Calculated properties

crystal  symmetry  case  functional  work function Φ [eV]  measured
θ-Al<sub>45</sub>Cr<sub>7</sub>  -  (100) surface, top layer 2 Al, then Al and Al  r2SCAN meta-GGA  4.48  -
CSnTi<sub>3</sub>  Cmcm  (010) surface, top layer Sn, then 2 Ti  r2SCAN meta-GGA  4.71  -
BaO<sub>16</sub>V<sub>8</sub>  P-1  (010) surface, top layer Ba, then 2 O  r2SCAN meta-GGA  2.47  -
IrLi<sub>2</sub>Mg  P-43m  (110) surface, top layer Li, then Li<sub>2</sub>Mg<sub>2</sub>Ir<sub>2</sub>  r2SCAN meta-GGA  3.75  -
Ni<sub>6</sub>Si<sub>4</sub>Y  P-6m2  (20-21) surface, top layer Si, then Ni<sub>2</sub>Si<sub>2</sub>  r2SCAN meta-GGA  4.41  -
Ge<sub>3</sub>LaTa  P6<sub>3</sub>/mmc  (10-11) surface, top layer Ge, then La  r2SCAN meta-GGA  3.69  -
LaZn<sub>2</sub>  Imma  (101) surface, top layer a half-occupied layer of Zn, then La  r2SCAN meta-GGA  3.49  -
NO<sub>3</sub>Ti<sub>4</sub>  Pm-3m  (210) surface, top layer Ti<sub>2</sub>ON, then Ti<sub>2</sub>O<sub>2</sub>  r2SCAN meta-GGA  3.16  -
CuGe<sub>2</sub>LaMn  I-4m2  (001) surface, top layer a half-occupied layer of La, then Ge  r2SCAN meta-GGA  2.20  -
Co<sub>2</sub>Mn  Cmcm  (010) surface, top layer Co, then Mn  r2SCAN meta-GGA  4.45  -
B<sub>9</sub>MgN  R-3m  (01-12) surface, top layer Mg (out of MgN), then N (out of MgN) and B  r2SCAN meta-GGA  4.28  -
V4Al23  P63/mmc  (10-11) surface, ending in V over Al  r2SCAN meta-GGA  4.28  -
Fe<sub>2</sub>NNb<sub>4</sub>  Fd-3m  (110) surface, top layer a half-occupied layer of Fe, then Nb<sub>3</sub>Fe<sub>2</sub>N  r2SCAN meta-GGA  4.02  -
Ba4Mn3ScO12  R-3m  (0001) surface, ending in Mn over Ba  r2SCAN meta-GGA  3.79  -
BaPtSn<sub>3</sub>  I4mm  (001) surface, top layer a half-occupied layer of Ba, then Pt  r2SCAN meta-GGA  1.72  -
Co<sub>3</sub>Fe  Fm-3m  (100) surface, top layer 2 Co, then FeCo  r2SCAN meta-GGA  3.91  -
Au<sub>5</sub>Sn  R32  (10-11) surface, top layer a half-occupied layer of Sn, then Au  r2SCAN meta-GGA  4.81  -
AlLa<sub>3</sub>S<sub>7</sub>Ti  P6<sub>3</sub>  (11-20) surface, top layer La, then LaS<sub>2</sub>  r2SCAN meta-GGA  2.50  -
antiperovskite Sc3InC  Pm-3m  (111) surface, ending in Sc3In over C  r2SCAN meta-GGA  3.86  -
Ni  -  (111) surface, top layer Ni, then Ni  r2SCAN meta-GGA  4.89  work function = 5.35 eV (fcc, single crystal, (111) face, photoemission)
G-phase Al<sub>12</sub>Mn  -  (310) surface, top layer Al, then 2 Al  r2SCAN meta-GGA  4.17  -
CaLaMgZn  P4mm  (101) surface, top layer Mg, then Ca  r2SCAN meta-GGA  3.30  -
AlFeGa  Pmmm  (011) surface, top layer Fe, then GaAl  r2SCAN meta-GGA  4.09  -
Ge<sub>2</sub>S<sub>3</sub>Sb  P2<sub>1</sub>/m  (001) surface, top layer Ge, then S  r²SCAN+rVV10  4.70  -